First-principles data

orthorhombic BiInO$_3$ [No. 62] by HSE06 => calculated energy gap 3.69 eV
monoclinic Cd$_2$Al$_6$Te$_{11}$ [No. 5] by HSE06 => calculated energy gap 2.41 eV